3-hexyne adsorbed on β-Si3N4(0001) with 6.0 F and 6.0 NH per nm² (coverage 0.67 per nm², intact) was studied in r2SCAN+rVV10, where its closest nonbonded H···H contact between adsorbate and surface equals 2.06 Å.

BuSH adsorbed on Si(100)-(2×1), with one H on each dimer atom (coverage 0.85 per nm², intact) was studied in r2SCAN+rVV10, where its closest nonbonded H···H contact between adsorbate and surface equals 2.22 Å.

Ru(EtCp)2 adsorbed on diamond(100)-(2×1), with one H on each dimer atom (coverage 0.99 per nm², intact) was studied in r2SCAN+rVV10, where its closest nonbonded H···H contact between adsorbate and surface equals 2.04 Å and its maximum adsorption-induced Ru–C bond length change equals -0.013 Å.